{"formula": "trigonal TiTaSi₃C₅", "sg": "P3m1, trigonal", "xc": "MS2", "average DOS within approximately ±0.2 eV of the Fermi level [states/eV per atom]": 0.376}
{"formula": "tetragonal NbMoN", "sg": "P4/nmm, tetragonal", "xc": "HISS", "average DOS within approximately ±0.2 eV of the Fermi level [states/eV per atom]": 0.235}
{"formula": "Ti2Pt2Ni2InAl", "sg": "P-4m2", "case": "at 9 GPa", "xc": "GGA-PBEsol", "average DOS within approximately ±0.2 eV of the Fermi level [states/eV per atom]": 0.791}
{"formula": "tetragonal MnNiCu₂", "sg": "I4/mmm, tetragonal", "xc": "PBEsol+SOC", "average DOS within approximately ±0.2 eV of the Fermi level [states/eV per atom]": 0.455, "largest local spin magnetic moment μ_spin [μB]": 3.473, "largest orbital moment magnitude on any atom [μB]": 0.025}
{"formula": "tetragonal YPtAuAg", "sg": "I-4m2, tetragonal", "xc": "r²SCAN", "average DOS within approximately ±0.2 eV of the Fermi level [states/eV per atom]": 0.492, "Fermi velocity averaged over the Fermi surface [10⁵ m/s]": 5.019}
{"formula": "orthorhombic silver indium disulfide", "sg": "Pmn2₁, orthorhombic", "xc": "GGA-PBEsol", "average DOS within approximately ±0.2 eV of the Fermi level [states/eV per atom]": 0.061}
{"formula": "rhombohedral niobium(II) oxide", "sg": "R-3m, rhombohedral", "case": "on the lattice of VO", "xc": "vdW-DF2", "average DOS within approximately ±0.2 eV of the Fermi level [states/eV per atom]": 0.423, "Fermi velocity averaged over the Fermi surface [10⁵ m/s]": 7.981}
{"formula": "monoclinic Cu₂ZnSnSe₃Te", "sg": "Cm, monoclinic", "case": "+1.2% biaxial strain in the (001) plane", "xc": "r2SCAN+SOC", "average DOS within approximately ±0.2 eV of the Fermi level [states/eV per atom]": 0.041}
{"formula": "tetragonal Mg₂La₂Pd", "sg": "I4/mmm, tetragonal", "case": "-1.5% biaxial strain in the (001) plane", "xc": "r²SCAN", "average DOS within approximately ±0.2 eV of the Fermi level [states/eV per atom]": 0.774, "avg. in-plane stress (+ = tension) [GPa]": -0.885}
{"formula": "cubic HfRhPdSn", "sg": "F-43m, cubic", "case": "on the lattice of HfRhNiSn", "xc": "GGA-PBEsol", "average DOS within approximately ±0.2 eV of the Fermi level [states/eV per atom]": 0.553, "Fermi velocity averaged over the Fermi surface [10⁵ m/s]": 4.040, "polarization-averaged intraband plasma energy [eV]": 3.849, "orientationally averaged ρλ figure of merit [10⁻¹⁶ Ω m²]": 14.09}
{"formula": "tetragonal Sc₄Zr", "sg": "I4/m, tetragonal", "xc": "GGA-PBEsol", "average DOS within approximately ±0.2 eV of the Fermi level [states/eV per atom]": 1.392, "arithmetic mean of the Voigt and Reuss shear moduli [GPa]": 30.86, "Hill Young's modulus E_H [GPa]": 79.43, "elastic modulus C11 [GPa]": 96.49, "elastic modulus C12 [GPa]": 42.05, "elastic modulus C13 [GPa]": 48.39}
{"formula": "Ca2Cu2PAs", "sg": "P-6m2", "xc": "r2SCAN+SOC", "average DOS within approximately ±0.2 eV of the Fermi level [states/eV per atom]": 0.100}
{"formula": "tetragonal Cu₃Sc", "sg": "I4/mmm, tetragonal", "xc": "HSE", "average DOS within approximately ±0.2 eV of the Fermi level [states/eV per atom]": 0.319, "Fermi velocity averaged over the Fermi surface [10⁵ m/s]": 6.723}
{"formula": "CsCl-type PdAl", "case": "+1.12% shear strain between [110] and [001]", "xc": "TM", "average DOS within approximately ±0.2 eV of the Fermi level [states/eV per atom]": 0.320, "Fermi velocity averaged over the Fermi surface [10⁵ m/s]": 10.26, "E_strain [meV atom⁻¹]": 0.540, "shear stress [GPa]": 1.121}
{"formula": "orthorhombic LaAuZn₂Al", "sg": "Imm2, orthorhombic", "xc": "DFT-LDA", "average DOS within approximately ±0.2 eV of the Fermi level [states/eV per atom]": 0.631}
{"formula": "SnGe4", "sg": "R3m", "xc": "MS2", "average DOS within approximately ±0.2 eV of the Fermi level [states/eV per atom]": 0.036}
{"formula": "hexagonal LaGeAl", "sg": "P6₃/mmc, hexagonal", "xc": "GGA-PBEsol", "remark": "doubtful", "average DOS within approximately ±0.2 eV of the Fermi level [states/eV per atom]": 0.263, "intraband plasma energy for polarisation parallel to the c axis [eV]": 1.863}
{"formula": "V4C2SSe", "sg": "P-6m2", "case": "on the lattice of Ti4C2SSe", "xc": "r2SCAN+SOC", "average DOS within approximately ±0.2 eV of the Fermi level [states/eV per atom]": 0.729}
{"formula": "trigonal Ga₂AlP₂As", "sg": "P-3m1, trigonal", "xc": "SG4", "average DOS within approximately ±0.2 eV of the Fermi level [states/eV per atom]": 0.413}
{"formula": "cubic Ca₂PdAu", "sg": "Fm-3m, cubic", "case": "+1% biaxial strain in the (110) plane", "xc": "AM05", "average DOS within approximately ±0.2 eV of the Fermi level [states/eV per atom]": 0.462, "Fermi velocity averaged over the Fermi surface [10⁵ m/s]": 6.871, "E_strain [meV atom⁻¹]": 1.228, "avg. in-plane stress (+ = tension) [GPa]": 0.927}
{"formula": "tetragonal Pd₂Cu₂Zn", "sg": "I4/mmm, tetragonal", "case": "on the lattice of Pd2Au2Zn", "xc": "r2SCAN-L", "average DOS within approximately ±0.2 eV of the Fermi level [states/eV per atom]": 0.309}
{"formula": "Y2AgO2", "sg": "I4/mmm", "xc": "r2SCAN+D3(BJ)", "average DOS within approximately ±0.2 eV of the Fermi level [states/eV per atom]": 0.177}
{"formula": "monoclinic In₃AlNAs₃", "sg": "Cm, monoclinic", "xc": "GGA-PBEsol", "average DOS within approximately ±0.2 eV of the Fermi level [states/eV per atom]": 0.108}
{"formula": "hexagonal Ti₂CuPtGa₂", "sg": "P-6m2, hexagonal", "xc": "GGA-PBEsol", "average DOS within approximately ±0.2 eV of the Fermi level [states/eV per atom]": 0.760, "arithmetic mean of the Voigt and Reuss shear moduli [GPa]": 67.96, "Hill Young's modulus E_H [GPa]": 178.4, "elastic modulus C11 [GPa]": 295.9, "elastic modulus C12 [GPa]": 132.5, "elastic modulus C13 [GPa]": 97.11}